Crystal  Symmetry  Case  Theory  Remark  Result
Cd2ZnS3  Pmn21  (100) surface, 8.0 Å film  PBEsol  -  surface energy 0.42 J/m2
VNi2Te3  P21/m  -  HSE06+D3(BJ)  -  density of states within about 0.4 eV of the Fermi level 0.376 states/eV per atom
Ba$_4$Sr$_5$Ir  I4/mmm, #139  -  HISS  -  density of states within about 0.4 eV of the Fermi level 0.886 states/eV per atom
Rh$_2$CuAl  Fm$\bar{3}$m, #225  (110) slab, 4.2 Å thick film  rev-vdW-DF2  doubtful  density of states within about 0.2 eV of the Fermi level 1.203 states/eV per atom
Cs$_2$MgCrH$_6$  P$\bar{3}$m1, #164  -  HSE06  -  formation energy -0.24 eV/atom
La2BiSn3O6Br3  Cm  -  r2SCAN  -  hole mass (harmonic mean over directions) 1.118 m_e; energy of mixing from LaSnO2Br and BiSnO2Br in the Fmm2 structure -5.912 meV/atom
SnGeBi$_4$Se$_8$  Cm, #8  -  rev-vdW-DF2  -  formation energy -0.36 eV/atom
τ-MnAl  P4/mmm  Ge substituting for Al, 1 in 16  r2SCAN  -  density of states within about 0.4 eV of the Fermi level 0.502 states/eV per atom; spin polarisation near the Fermi level -37.57 %; largest spin moment on one atom 2.897 μB
Al3B5N5P3  P1  neutral P vacancy (next to 4 B), 32-atom cell  optB86b-vdW  -  net spin moment of the cell 1.001 μB; largest spin moment on one atom 0.233 μB
Mg$_2$In$_9$Sn  P4/mmm, #123  substitutional calcium impurity at the magnesium site, 1 out of 4  optPBE-vdW  doubtful: it includes the strain energy of another functional's geometry  substitution energy -1.12 eV
6H-barium titanate  -  substitutional bismuth impurity at the titanium site (site 1 of 2), 1 out of 6  HISS  -  calculated gap between filled and empty levels 1.105 eV; net spin moment of the cell 1 μB; largest spin moment on one atom 0.201 μB
SnSeTe  C2, #5  -  PBEsol  -  median energy of the optical transitions 1.589 eV
2H delafossite YCuO$_2$  -  substitutional germanium impurity at the copper site, 1 out of 8  PBEsol  -  substitution energy 0.54 eV
MgCuSb  P6$_3$mc, #186  (10$\bar{1}$0) slab, 11.2 Å thick film  PBEsol  doubtful  work function 4.41 eV
Fe$_2$Pt  -  (001)-oriented film, roughly 11 Å in thickness, outermost Fe sites occupied by Ni  PBEsol  -  work function 5.02 eV
LaRu  P6$_3$/mmc, #194  -  r2SCAN  -  lattice constant a 4.934 Å; lattice constant c 4.843 Å; density 7.806 g/cm³; mean distance to the nearest neighbour 2.758 Å; shortest distance between two atoms 2.422 Å
InAl3As3Sb  P3m1  -  GW (G0W0 from r2SCAN)  -  calculated widest gap near the Fermi level 1.296 eV; calculated gap between filled and empty levels 1.296 eV
Cu$_2$HfS$_2$Se  C2/m, #12  (001) slab, 19.9 Å thick film  PBEsol  -  electron affinity 4.07 eV
Ta$_2$Pd$_9$Te  P4/mmm, #123  substitutional vanadium impurity at the tantalum site, 1 out of 4  HSE06  -  density of states within about 0.4 eV of the Fermi level 0.245 states/eV per atom; spin polarisation near the Fermi level 4.78 %; net spin moment of the cell 2.198 μB; largest spin moment on one atom 2.019 μB
yttrium hexaboride  Pm$\bar{3}$m, #221  substitutional gallium impurity at the boron site, 1 out of 24  PET-OMat-S (machine-learned potential)  -  substitution energy 3.28 eV
Ag$_9$In$_4$  P$\bar{4}$3m, #215  neutral silver vacancy (site 5 of 6), in the silver-rich limit, using a cell of 52 atoms  PET-OMat-S (machine-learned potential)  -  formation energy 0.40 eV
BaZnPb  P6$_3$/mmc, #194  substitutional copper impurity at the zinc site, 1 out of 8  r2SCAN  -  lattice constant a 4.765 Å; lattice constant c 9.976 Å; mean distance from the doped site to its 3 nearest neighbours 2.706 Å; change in volume per atom -1.177 %
MnHgTe$_2$  R$\bar{3}$m, #166  -  BEEF-vdW  -  density of states within about 0.2 eV of the Fermi level 0.428 states/eV per atom; mean Fermi velocity 5.419 10⁵ m/s; spin polarisation near the Fermi level 21.25 %; largest spin moment on one atom 3.256 μB
Sr4HfO6  R-3c  neutral H interstitial, 44-atom cell  PBEsol  -  largest spin moment on one atom 0.037 μB